Q: What does r2SCAN+rVV10 on r2SCAN geometries give for one impact of a neutral 25 eV Kr atom on reconstructed F-terminated amorphous SiO2 (perpendicular impact, aimed 0.56 Å laterally from a F atom 1.4 Å beneath the top and 0.92 Å from a Si atom 2.3 Å beneath the top, 0 K slab, at the instant of greatest force on the projectile) (remark: not checked against measurements; one trajectory, not a mean; a learned potential made the glass)?
A: The system potential energy measured from that of the unperturbed target and the free projectile is 5.67 eV.

Q: What does rev-vdW-DF2//r2SCAN+rVV10 give for CoCp2 adsorbed on fluorinated β-Ga2O3(010), with 2.9 terminal F and 8.7 bridging F per nm² (undissociated, 0.73 molecules/nm²) (remark: not checked against measurements; the surface is metastable, as it has a lower form; a bond of the surface opens)?
A: The adsorption energy, negative when adsorption is favourable is -1.85 eV.

Q: What does one-shot HSE06 on r2SCAN+rVV10 orbitals and geometries give for a free-standing (101) slab of tetragonal (P42/nmc) Hf0.5Zr0.5O2 with 5 cation layers (indexed using lattice parameters 3.6, 3.6 and 5.2 Å, alternating planes of hafnium and zirconium, uptake of 2 H2O per 45 Å² cell on each face) (remark: the same calculation in r2SCAN+rVV10 missed its lab check; the bare film is only metastable; it may have no barrier to the lower form; only metastable)?
A: The average adsorption energy E_ads per H2O molecule, referenced to the clean slab (negative if favourable) is -1.277 eV.

Task: estimate the optB88-vdW on rev-vdW-DF2 geometries result for an ordered monolayer of the thiol C12H26S (R-SH → RS* + ½ H2, R = dodecyl) on bare Re(0001) (3.81 molecules per nm², 1 per cell) (remark: this kind of calculation missed its lab check; such changes were mostly too negative; noisy by about 0.05 eV).
Answer: work function change upon coating -1.67 eV

Q: What does LAK on r2SCAN geometries give for a Zn atom (bonded to 4 O at 1.92 to 2.10 Å) in amorphous In-Zn-O with In:Zn = 1:1 (pristine structure from quench run 5) (remark: such values missed their lab check; a learned potential made the glass)?
A: The ⁶⁷Zn NMR quadrupolar coupling parameter C_Q is 19.0 MHz.

Task: estimate the r2SCAN+rVV10 result for the reaction O-H* + (O)2SiH(NMe2)* → (O)3SiH* + HNMe2 (later ligand exchange; following O-H* + SiH(NMe2)3 → O-SiH(NMe2)2* + HNMe2 and then O-H* + O-SiH(NMe2)2* → (O)2SiH(NMe2)* + HNMe2; the grafted Si is bonded to two O of the surface) on hydroxylated α-Al2O3 (0001) with a bridging OH density of 15.3 nm⁻² (cell area 1.37 nm²) (remark: this method missed its lab check on barriers; a higher saddle may lie on the way; the by-product is still bonded).
Answer: backward activation energy from the adsorbed product complex 0.88 eV

Q: What does r2SCAN+rVV10//rev-vdW-DF2 give for Al(CH3)2Cl adsorbed on Al/Ru-terminated RuAl(110) (remark: the same calculation in rev-vdW-DF2 missed its lab check on binding energies; some starts fell apart, so it may be short-lived; the slab's lower magnetic state isn't used)?
A: The adsorption Gibbs free energy ΔG_ads(T, p) at T = 200 °C and p = 10 Pa, harmonic approximation is -0.86 eV, the adsorption Gibbs free energy ΔG_ads(T, p) at T = 300 °C and p = 10 Pa, harmonic approximation is -0.59 eV and the adsorption Gibbs free energy ΔG_ads(T, p) at T = 400 °C and p = 10 Pa, harmonic approximation is -0.32 eV.

Q: What does dielectric-dependent r2SCAN hybrid on r2SCAN geometries give for the P vacancy at the In-core 90° Shockley partial in indium phosphide InP (F-43m, cubic) (Burgers vector 1/6⟨112⟩, line along ⟨110⟩, glide plane (111), core structure: glide set, with the double-period reconstruction, one defect per 16.7 Å of line) (remark: the same calculation in r2SCAN missed its lab check in Si; includes the potential of a charged line, which depends on the cell)?
A: The E_b to the dislocation (q = +1, E_b > 0 attractive) is 1.55 eV.

Q: What does r2SCAN meta-GGA give for Se on Si's site next to Te on Si's site in diamond cubic Si (Fd-3m) (in its lowest form at each charge)?
A: The V_rel (q = 0) is 15.9 Å^3, the rate of change of formation energy with (001) in-plane biaxial tensile strain at charge 0 is -122 meV/%, the rate of change of the formation energy with uniaxial-stress tensile strain along [110], q = 0, lowest value over orientations is -66 meV/% and the maximum ∂E_form/∂ε over orientations, uniaxial tension along [110] with lateral relaxation, charge state 0 is -48 meV/%.

Task: estimate the r2SCAN meta-GGA result for cleavage along the (11-20) plane of titanium aluminum carbide Ti2AlC (P63/mmc, hexagonal) (MAX-phase structure, cut between atomic planes 1.53 Å apart, with Ti, Al and C outermost on both sides) (remark: not checked against measurements; r2SCAN probably overstates the clean faces' magnetism).
Answer: unrelaxed work of separation (both surfaces combined) 5.47 J m⁻², σ_max of the rigid traction–separation curve 35.7 GPa, crack opening at the maximum of the traction–separation curve 0.6 Å and unrelaxed cleavage energy per broken bond 1.03 eV

Q: What does transition-state theory on HSE06-D3(BJ)//r2SCAN+rVV10 give for the reaction H* + H* → H2(g) (recombinative desorption) at two bonded surface atoms (Ga-H and As-H) on otherwise clean (110) surface of GaAs subjected to +1.5% strain in the surface plane (1.39 nm² supercell) (remark: r2SCAN+rVV10 missed its lab check on barriers; a higher saddle may lie on the way)?
A: The log10 of the rate constant in s⁻¹ at 400 °C is 2.7, the log10 of the rate constant in s⁻¹ at 550 °C is 4.6 and the log10 of the rate constant in s⁻¹ at 700 °C is 5.9.

Q: What does r2SCAN+rVV10//rev-vdW-DF2 give for Ni(CH2CHCH2)2 at Ni-terminated Ni2Si(100) (δ phase, b < a < c axis convention) precovered by 4.8 I per nm² (supercell area of 1.05 nm²) (remark: the same calculation in rev-vdW-DF2 missed its lab check on clean surfaces; close to its periodic image, so may depend on the cell's size; it binds differently on the clean surface)?
A: The ΔE_ads relative to the clean surface (positive = weaker adsorption) is 2.17 eV.

Task: estimate the DD-RSH-CAM result for a Bi_Si center in Si2CN4 (Aea2, orthorhombic) (remark: spin-orbit coupling matters here, and is left out; the carriers may be the host's own; a charge may not be stable; this method missed its lab check).
Answer: (1+/0) CTL above the VBM 1.72 eV, (1+/0) CTL below the CBM 5.74 eV, (1-/2-) CTL above the VBM 6.11 eV, (1-/2-) CTL below the CBM 1.35 eV, (2-/3-) CTL above the VBM 6.77 eV and (2-/3-) CTL below the CBM 0.69 eV

Task: estimate the HSE06 on r2SCAN+rVV10 geometries result for Ca/Zr co-substituted wurtzite AlN with cation-site fractions of 8.33% Ca and 8.33% Zr (film orientation (0001), biaxial strain -3%, one Al40Ca4Zr4N48 SQS, switching path: uniform, via layered hexagonal) (remark: not checked against measurements).
Answer: energy barrier to polarisation reversal, ΔE_b 574.3 meV per formula unit

Task: estimate the r2SCAN meta-GGA result for a Ni_Sn center in rutile SnO2 (charge-state-specific ground-state geometry) (remark: the spin is unsure; the supercell may bias an open shell's anisotropy; not checked against measurements).
Answer: minimum eigenvalue of the elastic dipole tensor P(q = -1), electron chemical potential at the VBM (positive for a defect that expands the host) -6.6 eV, P_2 (principal elastic dipole components ordered P_1 ≤ P_2 ≤ P_3, positive = expansive), q = -1, E_F = E_VBM -5.4 eV and elastic dipole tensor, max. principal value (q = -1, E_F at VBM, > 0 for expansion) -4.6 eV

Q: What does HSE06 on r2SCAN geometries give for an O atom (bonded to 1 Ga and 2 Zn; to 1 Ga and 3 Zn without the defect; 3.25 Å from the defect) at an O vacancy (charge +2; the missing O was bonded to 1 In, 1 Ga and 1 Zn; nearest metals Ga at 1.9 Å, Zn at 2.0 Å, In at 2.6 Å, Ga at 3.3 Å and Ga at 3.3 Å) in non-crystalline In–Ga–Zn oxide with [In]:[Ga]:[Zn] = 2:1:2 (remark: such values missed their lab check; a learned potential made the glass; includes a lasting rearrangement of the glass)?
A: The NQCC C_Q for ¹⁷O is -4.35 MHz.

Q: What does RPBE ΔSCF on r2SCAN+rVV10 geometries give for an N atom (in C2H6N; bonded to 2 C, and to 2 W of the surface) of the adsorbed product of the step Ti(NMe2)4 → Ti(NMe2)3* + NMe2* on W(110), with half a layer of O in threefold hollows (2×1) (coverage 0.88 per nm²) (remark: its lab check passed, but had no case like this; the product may have lower forms)?
A: The N 1s binding energy (referenced to the Fermi level, calibrated to one measured line) is 398.56 eV.

Q: What does r2SCAN+rVV10 + harmonic transition-state theory on rescaled r2SCAN geometries and vibrations give for interstitial Br (Br_i) diffusion in tungsten nitride WN (Pm-3m, cubic) (at the energy minimum Br displaces one N atom and sits on its lattice site) (remark: not checked against measurements; the lowest interstitial has a host atom off its site, which may take a high barrier to reach; in the undisturbed crystal it would dissolve less, bind to vacancies much more strongly and perhaps move faster; the small cell strains the interstitial, raising its energy; one saddle of the network is mostly a move of host atoms, with an assumed prefactor; a lower path may have been missed; most of the impurity would be trapped at vacancies, so a measured diffusivity would be lower)?
A: The log10 diffusivity (m²/s, T = 100 °C) is -76.2, the log10 diffusivity (m²/s, T = 400 °C) is -45.9, the log10 diffusivity (m²/s, T = 800 °C) is -31.9, the activation energy for diffusion from the Arrhenius slope at 400 °C is 5.03 eV and the log₁₀[D₀/(m² s⁻¹)] at 400 °C is -8.3.

Task: estimate the ωB97X-D3(BJ) result for the gas-phase addition Ta((CH3)3CN)(N(CH3)2)3 + SiH2Cl2 → Ta(SiH2ClNC(CH3)3)(N(CH3)2)3Cl.
Answer: Si–Cl distance in the product (broken bond) 3.52 Å, Si–Cl Mayer bond order in the product (broken bond) 0.00, length of the newly formed Ta–Cl bond in the product 2.46 Å, Ta–Cl Mayer bond order in the product (new bond) 0.95, length of the newly formed Si–N bond in the product 1.69 Å and Si–N Mayer bond order in the product (new bond) 1.14

Task: estimate the r2SCAN+rVV10 result for one Mo atom adsorbed on two Pd monolayers grown pseudomorphically on Cu(100) (remark: this method missed its lab check on metal adatoms; a lower site may have been missed; the adatom is partly embedded, or the surface buckles under it; probably depends on the cell's size; functionals disagree on its spin; the added element's arrangement is assumed).
Answer: energy of adsorption from the free atom (negative for stable adsorption) -5.884 eV

Task: estimate the r2SCAN meta-GGA result for a Zn atom (with a share of the trapped electrons; neighbours O at 1.94, 1.99 and 2.08 Å; nearest metal Zn at 2.43 Å; 4.3 Å from the defect) at an O vacancy holding one H (charge -1; as H on metal; the missing O was bonded to 2 Ga and 2 Zn; nearest metals Ga at 1.8 Å, Zn at 2.2 Å, Ga at 2.4 Å, Zn at 3.3 Å and Ga at 3.6 Å) in non-crystalline In–Ga–Zn oxide with [In]:[Ga]:[Zn] = 1:3:2 (remark: such values missed their lab check; a learned potential made the glass; metals trap two of the electrons, and in HSE06 such forms are almost never as stable as charge +1; the sign means little, as η is near 1).
Answer: ⁶⁷Zn NMR quadrupolar coupling parameter C_Q -14.5 MHz and electric-field-gradient (EFG) asymmetry η 0.83

Task: estimate the ωB97M-V//ωB97X-D3(BJ) result for the gas-phase ligand-exchange reaction W(CH3)6 + SiH2Cl2 → W(CH3)5Cl + SiH2ClCH3.
Answer: Eckart-barrier tunneling enhancement factor at the highest saddle point at 100 °C 1, Eckart-barrier tunneling enhancement factor at the highest saddle point at 200 °C 1, Eckart-barrier tunneling enhancement factor at the highest saddle point at 300 °C 1 and Eckart-barrier tunneling enhancement factor at the highest saddle point at 400 °C 1

Q: What does r2SCAN meta-GGA give for the oxygen vacancy (V_O) close to the interface of gallium-terminated GaSb(001) with Al2O3 (0.2 Å into the amorphous Al2O3 from interface 1, the upper cation-terminated (001) face of GaSb against Al2O3, total charge +1, reaction: H in the O vacancy → the vacancy + H on a nearby anion) (remark: one path at one site in one model; the products have a lower arrangement; not checked against measurements)?
A: The reverse reaction barrier is 0.61 eV and the energy of reaction (final minus initial state) is 1.24 eV.

Task: estimate the HSE06 hybrid DFT result for V_O near the orthorhombic HfO2(100)/amorphous SiO2 interface (at a depth of 1.8 Å inside the orthorhombic HfO2, measured from interface 1, with 3 Hf nearest neighbours) (remark: one site in one model; this method missed its lab check).
Answer: one third of the trace of the 177Hf hyperfine tensor A, atom with the most spin, charge state +1 167.4 MHz